At the G0W0@ωB97X-D3(BJ)//ωB97X-D3(BJ) level, gaseous Mo(EtCp)2 (name: bis(ethylcyclopentadienyl)molybdenum) (remark: not checked against measurements) shows a binding energy of occupied level 7, counted from the highest, with levels of like energy grouped of 9.2 eV, a binding energy of occupied level 8, counted from the highest, with levels of like energy grouped of 9.4 eV, a binding energy of occupied level 9, counted from the highest, with levels of like energy grouped of 9.6 eV, a binding energy of occupied level 10, counted from the highest, with levels of like energy grouped of 12.0 eV, a binding energy of occupied level 11, counted from the highest, with levels of like energy grouped of 12.3 eV and a binding energy of occupied level 12, counted from the highest, with levels of like energy grouped of 12.5 eV.
According to HISS, the (Mg_Si–B_C) defect complex in 4H-SiC (on the hexagonal site of C and the hexagonal site of Si, net spin 0 μB at charge +3 and 1 μB at charge +2, in a metastable form at charge +2) (remark: it has rearranged away from the named sites; the same atoms are lower as another defect; one charge is never the lowest (negative U); from an extrapolated curve; such barriers missed their lab check, and real ones can be far lower) has an electron capture barrier Eb (classical, CCD, initial charge state q = +3) of 1.24 eV.
According to r²SCAN+rVV10, an F atom (bonded to C; one of 2 alike) of intact adsorbed CF2 on bare (0001) surface of α-Al2O3 (coverage 0.73 per nm²) (remark: at best metastable, as a reacted form is lower) has a F–C bond length of 1.30 angstrom and a height above the topmost non-hydrogen atom of the adsorbate-free surface of 2.3 angstrom.
At the transition-state theory on PBEsol with r²SCAN+rVV10's prefactor level, an individual Ta adatom at the Mg(0001) B-step with triangular microfacets (remark: the same calculation in r2SCAN+rVV10 missed its lab check on barriers) shows a terrace hopping rate per path at 25 °C of 5.7e+09 s⁻¹, a terrace hopping rate per path at 100 °C of 1.7e+10 s⁻¹ and a terrace hopping rate per path at 250 °C of 5.9e+10 s⁻¹.